Computed values

| formula | system | method | remark | initial-state term of ΔE_B(Ga 2p3/2) relative to the substrate line [eV] |
|---|---|---|---|---|
| clean (110)-oriented GaAs surface | surface Ga atom (bonded to 3 As, and to F of the adsorbate; 0.3 Å below the adsorbate-free surface's top heavy atom) beside the adsorbed product of the step WF6 → WF5* + F*, adsorbate coverage of 0.74 per nm² | r2SCAN ΔSCF on r2SCAN+rVV10 geometries | its lab check passed, but had no case like this; the product may have lower forms | -0.55 |